DFT results

Within ωB97X-D3(BJ), the gas-phase adduct of ZrCl2F2 with HF preceding protonolysis to ZrClF3 and HCl (singlet spin state) is found to have a d(H–Cl) for the bond formed by the reaction of 2.33 Å and a H-Cl Mayer bond order (bond formed by the reaction) of 0.06.
gaseous MnCp(CO)(N2)⁻ (doublet, anion of: carbonyl(cyclopentadienyl)(dinitrogen)manganese) was studied in ωB97X-D3(BJ), where its Mn Hirshfeld charge equals -0.01 e, its Hirshfeld charge of the cyclopentadienyl ligand equals -0.35 e, its Hirshfeld charge of the carbonyl ligand equals -0.35 e, its q_Hirshfeld(N₂) equals -0.30 e, its Hirshfeld spin population ρ_spin(Mn) equals 1.52 and its Hirshfeld ρ_spin(Cp) equals 0.06.
F-doped MgZnO2 (Pmc2₁) with 1.56% of the O sites replaced by F (6.6×10²⁰ cm⁻³) (ordered alloy, periodic array of neutral dopants, site beside 2 Mg and 2 Zn, at the undoped r2SCAN lattice, site symmetry m, no spin-orbit coupling) was studied in TASK on r2SCAN geometries (remark: the same calculation in HSE06 missed its lab check; another form is close in energy, and other methods may prefer it), where its electron optical effective mass along a from the rigid bands of the pristine host at equal carrier density equals 0.446 m_e, its rigid-band optical effective mass of the undoped host along the b axis at the same electron density equals 0.473 m_e and its m_opt,∥c (undoped host, RBA, matched electron concentration) equals 0.458 m_e.
The band of the rock of CH3 bonded to Ga (mixed with the motion of the slab's own bonds; 4 modes per cell) at the reacting site after the step O-SiMe3* + GaMe3 → O-GaMe2* + SiMe4 (earlier: SiMe3(NMe2) binds at O-H and loses NMe2 as HNMe2) on low-cristobalite SiO2(101) (single-silanol coverage: 4.9 nm⁻²) (1.6 nm² supercell) was studied in r2SCAN+rVV10 (remark: the product may have lower forms; less sure, as it couples to atoms that were held), where its weight of the assigned motion in the band equals 64 %.
A Zn atom (neighbours O at 1.88 and 1.89 Å; H at 1.56 Å; nearest metal Zn at 2.93 Å; 1.56 Å from the defect) at an O vacancy with one H 2.5 Å away (charge 0; as H on metal; the missing O was bonded to 1 Ga and 2 Zn; the metals nearest to the vacant site are Ga at 1.7 Å, Zn at 1.8 Å, Zn at 2.2 Å, Ga at 3.5 Å and Zn at 3.6 Å) in low-density a-InGaZnO4 (ρ = 5.24 g/cm³) was studied in DFT-r2SCAN (remark: a learned potential made the glass; this form is never the stable one in HSE06), where its s-orbital spin population in the atom's PAW sphere equals -0.002 electrons, its p component of the local spin magnetization in the PAW sphere equals 0.005 electrons and its l = 2 spin population in the atom's PAW augmentation sphere equals 0.009 electrons.
An ordered monolayer of the phosphonic acid C18H39O3P (R-PO(OH)2 → RPO3H* + H*, R = octadecyl, H* on a surface anion) on bare tetragonal SrTiO3(001), SrO-ended (packing density 2.2 molecules/nm², 2 per supercell) was studied in rev-vdW-DF2 (remark: this kind of calculation missed its lab check; such changes were mostly too negative; protons moved, so the layer isn't quite the equation's product; includes a rearrangement of the surface), where its ΔΦ (vacuum level shift, no band bending) equals 1.93 eV.
Within rev-vdW-DF2 + harmonic transition-state theory, inward C transport at the C54-TiSi2(131) surface terminated by both Si and Ti (axes a < b < c, 1.4 C atoms/nm², from its most stable site up to 2.15 Å deep to that 2.15 to 4.3 Å deep) (remark: not checked against measurements; a host atom moved far off its site) is found to have a decadic logarithm of the 200 °C rate coefficient in s⁻¹ of -2.9, a decadic logarithm of the 300 °C rate coefficient in s⁻¹ of -0.1 and a decadic logarithm of the 400 °C rate coefficient in s⁻¹ of 1.8.
the reaction Ru(acac)2(CO)2* → Ru(CH3C(O)CC(CH3)O)(acac)(CO)2* + H* on Al-terminated RuAl(100) precovered with 2.5 CH3 per nm² (1.61 nm² cell, acac: acetylacetonate) was studied in rev-vdW-DF2 (remark: this method missed its lab check on clean surfaces' barriers; the barrier may be far too high, as the path may not begin at the reactant's lowest pose; any barrier to entering the layer is left out), where its E_TS relative to the gas-phase reactant equals -2.97 eV.